We ran r2SCAN-D4//PBE0-D3(BJ) on the gas-phase reaction InCl2 → InCl + Cl (remark: not checked against measurements) and found that its bond dissociation enthalpy at 298 K is 202.6 kJ/mol.

We ran DFT (PBEsol) on a single Rh adatom on Ru(0001), with a full layer of H in fcc hollows (including any reaction with the surface) (remark: the same calculation in r2SCAN+rVV10 missed its lab check; it reacts with the surface, and a lower structure may well be missing) and found that its binding energy against the free atom (positive if bound) is 4.87 eV.